DFT results

YVS4 [I41/a, tetragonal] was studied in DFT (PBEsol), where its energy of formation equals -1.2 eV per atom.